Simulation summary

crystal  system  theory  remark  result
aluminum vacancy on the aluminum-terminated (11-1) face of CuAl (C2/m)  lowest-energy p(1×1) displacement pattern found for the top atoms, Miller indices for β = 125°  r2SCAN  not checked against measurements; its lowest form is Al vacancy plus Al on Cu's site plus Cu on Al's site; another, rearranged cut of this plane is lower; this form of the face wouldn't be stable in equilibrium; the path runs obliquely to this direction  Vineyard attempt frequency across [1-10] 370 THz; unstable-mode frequency at the saddle point, across [1-10] (magnitude) 2.0 THz
Zr vacancy on Si-terminated C49 ZrSi2(021)  unreconstructed  r2SCAN  not checked against measurements; its lowest form is Si vacancy plus Si on Zr's site; a lower path may exist; a lower form of the defect may exist; may not be converged with the cell's size; another, rearranged cut of this plane is lower; this ideal face wouldn't be stable in equilibrium; an unusually large prefactor, for which the harmonic approximation is untested  hop-rate prefactor along [100] (Vineyard, harmonic approximation) 190000 THz
Si adatom on the Si-terminated (10-10) surface of C40 TaSi2  outermost atoms shifted to the lowest-energy configuration found without enlarging the as-cut cell  r2SCAN  not checked against measurements; its lowest form is Si vacancy plus 2 × Si adatom; a lower path may exist; this form of the face wouldn't be stable in equilibrium  Vineyard attempt frequency across [010] 30 THz; unstable-mode frequency at the saddle point, across [010] (magnitude) 3.1 THz
atomic Si(ads) on the Si-terminated (011) plane of MnP-type PdSi  without reconstruction, thermodynamically most stable termination  r2SCAN  not checked against measurements; this ideal face wouldn't be stable in equilibrium  Vineyard attempt frequency across [100] 93 THz; unstable-mode frequency at the saddle point, across [100] (magnitude) 2.2 THz